PbZrO3(100) with a Ca3BiN(110) overlayer | r²SCAN+rVV10 | work of separation per unit area 2.09 J/m^2 | shortest interfacial contact distance 2.10 Å | dipole-induced potential shift at the interface -1.27 eV
β-AlIn0.5Ga0.5O3/β-Al1.5In0.5O3 on β-AlIn0.5Ga0.5O3(010) | a dielectric-dependent hybrid + SOC (remark: this method failed a lab check: barrier for holes) | VBO (β-AlIn0.5Ga0.5O3 relative to β-Al1.5In0.5O3) 0.160 eV
Ba3Nb2O8(0001) with a PtSi(100) overlayer | r²SCAN+rVV10 | shortest interfacial contact distance 1.77 Å
Bi2GeO5(100) with an Y3TaO7(010) overlayer | r²SCAN+rVV10 | work of separation per unit area 1.35 J/m^2 | shortest interfacial contact distance 2.10 Å | dipole-induced potential shift at the interface 0.52 eV